Crystal & Space group & Method & Minimum direct energy gap less the fundamental gap with the dielectric-dependent hybrid DD-r²SCANH [eV] \\
\hline
Ti3Pb2O8 & C2/m & DD-r²SCANH with spin-orbit coupling & 0.22 \\
In5CuS8 thiospinel & - & DD-r²SCANH with spin-orbit coupling & 0.07 \\
chalcopyrite zinc tin phosphide & - & DD-r²SCANH with spin-orbit coupling & 0.00 \\
CdCa2P2 & Cmc21 & DD-r²SCANH with spin-orbit coupling & 0.05 \\
CaGeTe2 & Pm & DD-r²SCANH with spin-orbit coupling & 0.07 \\
delafossite CuTaN2 & R-3m & DD-r²SCANH with spin-orbit coupling & 0.26 \\
RuSeS & P213 & DD-r²SCANH with spin-orbit coupling & 0.31 \\
ZnAl4As4Se & R3m & DD-r²SCANH with spin-orbit coupling & 0.43 \\
HfMgN2 & I41/amd & DD-r²SCANH with spin-orbit coupling & 0.00 \\
Nb4ZnLi2O12 & P1 & DD-r²SCANH with spin-orbit coupling & 0.04 \\
Zn2AgBO4 & I-42m & DD-r²SCANH with spin-orbit coupling & 0.99 \\
In4AsP3 & Amm2 & DD-r²SCANH with spin-orbit coupling & 0.00 \\
Pd2BaS4 & P21/m & DD-r²SCANH with spin-orbit coupling & 0.18 \\
Cs3Ta(O2)4 & I-42m & DD-r²SCANH with spin-orbit coupling & 0.11 \\
zinc titanium nitride (ZnTiN2) & Pna21 & DD-r²SCANH with spin-orbit coupling & 0.41 \\
Cu2CdSiTe2S2 & Fmm2 & DD-r²SCANH with spin-orbit coupling & 0.05 \\
BeAg2SiTe4 & I-4 & DD-r²SCANH with spin-orbit coupling & 0.15 \\
Ba3Pb2(BO3)3Cl & C2221 & DD-r²SCANH with spin-orbit coupling & 0.02 \\
cubic potassium chlorate(VII) & F-43m & DD-r²SCANH & 0.00 \\
NbBiBa2O6 & C2/m & DD-r²SCANH with spin-orbit coupling & 0.05 \\
NbTiSbO6 & P-1 & DD-r²SCANH with spin-orbit coupling & 0.00 \\
HgCd2S3 & Cc & DD-r²SCANH with spin-orbit coupling & 0.00 \\
sodium bismuthate(V) (NaBiO3) & Pnma & DD-r²SCANH with spin-orbit coupling & 0.00 \\
(C4H4N2)(C2I2) & P-1 & DD-r²SCANH with spin-orbit coupling & 0.14 \\